| compound | case | functional | remark | result |
|---|---|---|---|---|
| slab of Si(110) whose top-layer atoms are each capped with one H | etch step (*Si)(*SiH)SiF2 → the surface without it + SiF2(g) (SiF2 leaving; once the site has reacted with 1 HF), 1.25 nm² cell | r²SCAN+rVV10 | this method missed its lab check on barriers | activation energy E$_{a}$ 2.17 eV; reverse barrier height measured from the adsorbed product state 0.48 eV |
| α-cristobalite SiO2(101) with 4.9 single silanols per nm² | reaction La-O-H* + HfCl4 → La-O-HfCl3* + HCl (next cycle's ligand exchange; following O-H* + LaCp3 → O-La(C5H5)2* + CpH and then O-La(C5H5)2* + H2O → O-La(C5H5)(OH)* + CpH and then O-La(C5H5)(OH)* + H2O → O-La(OH)2* + CpH; the grafted La is bonded to two O and two OH of the surface), 1.63 nm² cell | r²SCAN+rVV10 | this method missed its lab check on barriers; a higher saddle may lie on the way; a lower path may exist; other bonds change too; the reference surface relaxed to a lower form | transition-state energy relative to the adsorbed state 1.99 eV; energy of the transition state above the separated reactants -0.67 eV; activation energy of the reverse reaction starting from the adsorbed products 0.01 eV; energetic span of the reaction path, desorption included (largest rise from any state to a later one) 2.40 eV |